Computed values

lacunar spinel Ta$_4$GaSe$_8$ / DFT (r2SCAN) / width of the spectral range with hyperbolic behavior 0.00 eV / C*$_{ab}$ 3 / lightness L* 65 / CIELAB red–green component 3 / CIELAB b* 2 / minimum principal-axis plasma energy ħω_p,min 1.29 eV
beta-Nb2N in P-31m / DFT (r2SCAN) / √⟨v_F²⟩ 4.56 10⁵ m/s / plasma frequency along the a axis 3.55 eV / Drude plasma frequency for E ∥ b 3.55 eV / Drude plasma frequency for E ∥ c 4.48 eV
Ag$_5$Sc in C2/m, No. 12 / DFT (r2SCAN) / bulk modulus 99 GPa
In$_3$Au$_3$Pd$_2$ in P$\bar{6}$2m, No. 189, (20$\bar{2}$1) surface / r2SCAN+rVV10 / E$_{surf}$ 1.17 J/m2